1. tetragonal AgZn$_{2}$AlO$_{4}$ (I$\bar{4}$2m, no. 121), carriers: electrons: PBEsol, with HSE06's band energies electron mobility from full matrix elements, along the best axis 170 cm²/(V s), electron mobility in the basal plane, where the crystal is tetragonal, trigonal or hexagonal 170 cm²/(V s), electron mobility along c, where the crystal is tetragonal, trigonal or hexagonal 150 cm²/(V s), weighted electron mobility, the mobility times the density-of-states mass to the power 3/2 27 cm²/(V s), momentum relaxation time of electrons 29 fs, size of the Seebeck coefficient with 10¹⁸ electrons per cm³, by that model 300 μV/K